Computed values

At the GGA-PBEsol level, ordered In0.4Al0.6P (space group Imm2) shows an a of 3.977 Å, a unit cell dimension b of 19.92 Å, a c-axis length of 5.620 Å, a mass per unit volume of 3.471 g/cm3, a mean nearest-neighbour (NN) spacing of 2.395 Å and a mean P–neighbor distance (4 nearest neighbors) of 2.439 Å. According to GGA-PBEsol, a Se_P center (next to 3 Ta and 3 W) in VWTa2P4 (space group P3m1) (6.25% Se-doped) has an a of 3.237 Å, a c-axis length of 12.93 Å, a doped-site bond distance d_avg, averaged over the 6 nearest neighbours of 2.547 Å and a relative change in volume per atom of 0.782 %. According to GGA-PBEsol, a Pb_Ga center in cubic gallium monoarsenide (1 of 16 replaced) has an a of 5.745 Å, a doped-site bond distance d_avg, averaged over the 4 nearest neighbours of 2.722 Å and a relative change in volume per atom of 2.920 %. At the GGA-PBE level, MoW2Nb2 (space group C2/m) shows an a of 13.29 Å, a unit cell dimension b of 4.541 Å, a c-axis length of 2.792 Å, a mass per unit volume of 12.94 g/cm3, a mean nearest-neighbour (NN) spacing of 2.768 Å and a lattice angle β of the conventional cell of 98.18 deg. According to GGA-PBEsol, ordered Mg0.5Hg0.5Se0.5Te0.5 (space group R3m) has an a of 4.437 Å, a c-axis length of 43.39 Å, a mass per unit volume of 5.811 g/cm3, a mean nearest-neighbour (NN) spacing of 2.693 Å and a minimum distance between any two atoms of 2.639 Å. At the r²SCAN level, an Ag_Au center (site 2 of 3) in BiSn5Cu3Au3 (space group P3m1) (16.7% Ag-doped) shows an a of 4.298 Å, a c-axis length of 15.97 Å, a doped-site bond distance d_avg, averaged over the 8 nearest neighbours of 2.885 Å and a relative change in volume per atom of 0.097 %. At the GGA-PBE level, a Se_I center in marshite (copper monoiodide) (1 of 16 replaced) shows an a of 6.074 Å, a doped-site bond distance d_avg, averaged over the 4 nearest neighbours of 2.349 Å and a relative change in volume per atom of -1.747 %. According to GGA-PBE, a Mg_Au center in AuLi2P (space group P63/mmc) (25% Mg-doped) has an a of 4.292 Å, a c-axis length of 7.908 Å, a doped-site bond distance d_avg, averaged over the 3 nearest neighbours of 2.583 Å and a relative change in volume per atom of 1.448 %. At the GGA-PBE level, PbInTe2 (space group R-3m) shows an a of 4.511 Å, a c-axis length of 22.59 Å, a mass per unit volume of 7.221 g/cm3, a mean nearest-neighbour (NN) spacing of 3.190 Å and a minimum distance between any two atoms of 3.166 Å. According to LDA, Ge3C (space group R3m) has an a of 3.575 Å, a c-axis length of 18.11 Å, a mass per unit volume of 5.715 g/cm3, a mean nearest-neighbour (NN) spacing of 2.106 Å and a minimum distance between any two atoms of 1.983 Å. At the PBE+D3(BJ) level, ordered InSbS0.5Te2.5 (space group P1) shows an a of 4.277 Å, a unit cell dimension b of 7.313 Å, a c-axis length of 9.825 Å, a mass per unit volume of 6.329 g/cm3, a mean nearest-neighbour (NN) spacing of 2.823 Å and a mean S–neighbor distance (3 nearest neighbors) of 2.725 Å. According to GGA-PBE, ordered Ge0.5Si0.5O2 (space group P21) has an a of 5.079 Å, a unit cell dimension b of 5.116 Å and a c-axis length of 7.144 Å. In the lab, BaBiO3 (C2/m) shows a = 4.354 Å (perovskite, pseudo-cubic cell parameter of monoclinic crystal, powder x-ray diffraction, on the paper's own axes). In the lab, BaBiO3 (orthorhombic) shows a density of 7.88 g/cm³. According to r²SCAN, monoclinic BaBiO3 (space group C2/m) has an a of 10.64 Å, a unit cell dimension b of 6.151 Å, a c-axis length of 6.207 Å, a mass per unit volume of 7.903 g/cm3, a mean nearest-neighbour (NN) spacing of 2.259 Å and a lattice angle β of the conventional cell of 125.3 deg. According to GGA-PBE, CaZrIn3Sn3 (space group P4mm) has an a of 4.583 Å and a c-axis length of 9.639 Å. At the GGA-PBE level, a N_C center (4-fold site) in WSiC2 (space group P63mc) (1 of 16 replaced) shows an a of 3.097 Å, a c-axis length of 11.28 Å, a doped-site bond distance d_avg, averaged over the 4 nearest neighbours of 2.006 Å and a relative change in volume per atom of -0.594 %. At the GGA-PBEsol level, Bi3Sb (space group R3m) (biaxially strained by +1.5% in the (0001) plane) shows an a of 4.546 Å and a c-axis length of 22.61 Å. At the GGA-PBEsol level, a sheet of GeI2 shows an a of 4.196 Å, a mean nearest-neighbour (NN) spacing of 2.978 Å, a thickness excluding van der Waals radii of 3.465 Å and a mean I–neighbor distance (3 nearest neighbors) of 2.978 Å. In the lab, Hf3AlN (phase not stated) shows a density of 11.2 g/cm³ (ceramic). At the GGA-PBEsol level, Hf3AlN (space group Cmcm) shows an a of 3.284 Å, a unit cell dimension b of 11.29 Å, a c-axis length of 8.819 Å, a mass per unit volume of 11.71 g/cm3, a mean nearest-neighbour (NN) spacing of 2.350 Å and a mean N–neighbor distance (6 nearest neighbors) of 2.231 Å. In experiments on CdSe (F-43m), a = 6.077 Å (zinc blende, perpendicular to surface, X-ray diffraction). According to GGA-PBEsol, sphalerite-type cadmium(II) selenide has an a of 6.090 Å. According to GGA-PBE, Cd substituting for In in In (space group Im-3m) (1 in 32) has an a of 3.806 Å, a doped-site bond distance d_avg, averaged over the 8 nearest neighbours of 3.247 Å and a relative change in volume per atom of -0.464 %. At the GGA-PBE level, a Ru_Al center (site 4 of 4) in ordered Al0.875In0.125P0.75As0.25 (space group C2) (1 of 14 replaced) shows an a of 22.94 Å, a unit cell dimension b of 5.638 Å, a c-axis length of 5.609 Å, a doped-site bond distance d_avg, averaged over the 4 nearest neighbours of 2.328 Å and a relative change in volume per atom of -0.578 %. According to GGA-PBEsol, a Cl_Se center in Cu3Se2 (space group P-421m) (25% Cl-doped) has an a of 6.347 Å, a c-axis length of 4.232 Å, a doped-site bond distance d_avg, averaged over the 6 nearest neighbours of 2.553 Å and a relative change in volume per atom of 0.954 %. At the GGA-PBE level, a Ge_Ga center in ordered Ga0.5Al0.5P (space group P-4m2) (1 of 8 replaced) shows an a of 3.894 Å, a c-axis length of 5.523 Å, a doped-site bond distance d_avg, averaged over the 4 nearest neighbours of 2.428 Å and a relative change in volume per atom of 0.334 %. According to GGA-PBE, a Ga_Cd center in ordered Mg0.5Cd0.5Te (space group R3m) (1 of 7 replaced) has an a of 4.652 Å, a c-axis length of 22.67 Å, a doped-site bond distance d_avg, averaged over the 4 nearest neighbours of 2.819 Å and a relative change in volume per atom of 0.067 %. According to GGA-PBE, N substituting for C (site 3 of 5) in SiC (space group P3m1) (1 in 20) has an a of 3.096 Å, a c-axis length of 12.65 Å, a doped-site bond distance d_avg, averaged over the 4 nearest neighbours of 1.934 Å and a relative change in volume per atom of -0.542 %. At the GGA-PBEsol level, ordered Sn0.5Ge0.5O2 (space group I41md) shows an a of 6.527 Å, a c-axis length of 6.106 Å, a mass per unit volume of 6.519 g/cm3, a mean nearest-neighbour (NN) spacing of 1.914 Å and a mean Ge–neighbor distance (6 nearest neighbors) of 1.930 Å. According to GGA-PBEsol, a Ga_Si center (site 1 of 7) in ordered Sn0.125Si0.875 (space group Cm) (3.57% Ga-doped) has an a of 13.11 Å, a unit cell dimension b of 3.922 Å, a c-axis length of 6.850 Å and a relative change in volume per atom of 0.327 %. According to GGA-PBEsol, an In_Si center in B20 cobalt monosilicide (space group P213) (1 of 16 replaced) has an a of 4.428 Å, a doped-site bond distance d_avg, averaged over the 13 nearest neighbours of 2.623 Å and a relative change in volume per atom of 2.847 %. According to PBE+D3(BJ), P substituting for S (next to 3 Sb) in SbNbS4 (space group P-6m2) (1 in 16) has an a of 3.396 Å, a c-axis length of 12.35 Å, a doped-site bond distance d_avg, averaged over the 3 nearest neighbours of 2.632 Å and a relative change in volume per atom of 1.973 %. When Ni2Fe (awaruite, Pm-3m) is measured, the density is 8.1 g/cm³ (natural mineral, specific gravity, minor Co, S and SiO2). At the GGA-PBE level, Ni2Fe (space group I4/mmm) shows an a of 2.513 Å, a c-axis length of 10.60 Å, a mass per unit volume of 8.597 g/cm3, a mean nearest-neighbour (NN) spacing of 2.504 Å and a minimum distance between any two atoms of 2.504 Å. At the PBE+D3(BJ) level, a Se_S center (next to 3 Nb) in WNbS4 (space group P-6m2) (1 of 16 replaced) shows an a of 3.230 Å, a c-axis length of 12.06 Å, a doped-site bond distance d_avg, averaged over the 3 nearest neighbours of 2.575 Å and a relative change in volume per atom of 0.955 %. At the GGA-PBE level, a (110) slab of elemental lithium (approximately 7 Å thick) shows an a of 3.438 Å, a unit cell dimension b of 4.861 Å, a mean nearest-neighbour (NN) spacing of 2.890 Å and a thickness excluding van der Waals radii of 4.648 Å.